Calculated properties

* cubic Ta₆₃TiN₆₄ [Fm3̄m, cubic]: DFT (r2SCAN) net magnetization 0.00 μB per atom
* fluorite-type PtSn2 [Fm-3m], (331) surface: DFT-LDA surface energy 0.81 J m-2
* tetragonal ZnCd₂Hg₂Se₅ [I4̄m2, tetragonal]: r²SCAN with spin-orbit coupling E_inv (r2SCAN, negative for inverted bands) 0.31 eV
* monoclinic In₃AsSe₃ [Cm, monoclinic]: DD-RSH-CAM with spin-orbit coupling calculated electronic band gap 1.15 eV
* hexagonal Ag₂Pd₃Ba(101̄0) surface [P6/mmm, hexagonal]: DFT (r2SCAN) work function Φ 2.66 eV
* wolframite-type ScNbO4 [P2/c], Hf on Nb's site: r²SCAN, against HSE06's band edges acceptor ionization energy ΔEA from the valence band edge 0.99 eV, min(ET − EV, EC − ET) for the deepest defect level 0.99 eV
* tetragonal InCoSc₂(001) surface [P4/mmm, tetragonal]: RPBE RPBE adsorption energy of H -0.64 eV, RPBE-calculated adsorption energy E_ads for OH -1.78 eV, difference in adsorption energy (H minus OH) calculated with the RPBE functional 1.14 eV
* SrCa3Sn4O12 [Pm]: DFT (r2SCAN) bulk modulus B 165 GPa
* monoclinic AlFeO₄(111̄) surface [P2₁/c, monoclinic]: DFT (r2SCAN) surface energy 0.81 J m-2
* B3 magnesium sulfide, substitutional arsenic impurity at the sulfur site (As_S): r²SCAN, against HSE06's band edges donor energy level below the bottom of the conduction band 3.34 eV, acceptor ionization energy ΔEA from the valence band edge 2.28 eV, min(ET − EV, EC − ET) for the deepest defect level 2.25 eV, defect luminescence band maximum 1.70 eV, classical carrier capture barrier ΔEb 1.26 eV
* orthorhombic AgSbS [Pnma, orthorhombic]: DFT (r2SCAN) high-frequency dielectric constant ε∞ (r2SCAN) 11.07
* tetragonal SnIr₂Dy₂(211) surface [P4/mbm, tetragonal]: DFT (r2SCAN) (remark: perhaps lowered by a distortion) surface energy 1.13 J m-2
* tetragonal Zn₂CdMgTe₄ [I4̄, tetragonal]: r²SCAN+rVV10 V/N 30.9 Å^3/atom
* Li2CuGa3 [P3m1]: DFT (r2SCAN) net magnetization 0.00 μB per atom
* uzonite (tetraarsenic pentasulfide), (112̄) slab: r²SCAN+rVV10 surface energy 0.18 J m-2
* tetragonal GaGe₂Bi [I4̄2d, tetragonal]: r²SCAN+rVV10, with faces that a learned potential relaxed and DFT didn't nanoparticle formation energy ΔEf at a size of 5 nm, using slab models relaxed only with a machine-learned interatomic potential 0.261 eV/atom